monoclinic hafnium oxide in P21/c, aluminum dopant on a hafnium site paired with a sulfur dopant on an oxygen site, charge +3, on the O site with 3 Hf at 2.04 to 2.14 Å, atom: Hf with 6 O at 2.02 to 2.23 Å and 1 S at 2.68 Å, 2.3 Å from the defect by r2SCAN => ground-state Bader charge of Hf 2.58 e, change in Hf Bader charge relative to the perfect crystal -0.07 e